Simulation summary

## ordered Sr0.5Ca1.5Au (space group C2/m)
r2SCAN results
field gradient Vzz (Sr): 3.77 ×10²¹ V/m²
field gradient's asymmetry (Sr): 0.60
quadrupole coupling size (Sr): 27.8 MHz
highest NQR line (Sr): 4.49 MHz

## BaFeP2Ru (space group I-4m2)
r2SCAN results
electrons per atom (filled shells, Ba 5p): 6.0
band centre from the Fermi level (filled shells, Ba 5p): -14.05 eV
electrons per atom (filled shells, Fe 3d): 6.9
band centre from the Fermi level (filled shells, Fe 3d): -2.55 eV
electrons per atom (filled shells, Ru 4d): 7.5
band centre from the Fermi level (filled shells, Ru 4d): -3.15 eV

## LaMgGa (space group Pnma)
r2SCAN results
field gradient Vzz (La): -7.77 ×10²¹ V/m²
field gradient's asymmetry (La): 0.01
quadrupole coupling size (La): 38.7 MHz
highest NQR line (La): 8.30 MHz
field gradient Vzz (Mg): 0.09 ×10²¹ V/m²
field gradient's asymmetry (Mg): 0.56

## AsBa2BiGa (space group P2_1/m)
r2SCAN+rVV10 results
reflectance (450 nm): 37 %
reflectance (550 nm): 30 %
reflectance (633 nm): 31 %
reflectance (650 nm): 31 %

## As2CaCr (space group R-3m)
r2SCAN results
colour CIELAB (L*): 68
colour CIELAB (a*): -2
colour CIELAB (b*): -1
colour CIELAB (C*): 3

## GaSrZn11 (space group C2/m)
r2SCAN results
colour CIELAB (L*): 90
colour CIELAB (a*): 0.00
colour CIELAB (b*): -1
colour CIELAB (C*): 1

## C9H15NO7S (space group P1)
HSE06 results
theoretical band gap: 6.9 eV

## Np3O12Rb2Zn (space group C2/m)
r2SCAN+U results
theoretical band gap: 1.5 eV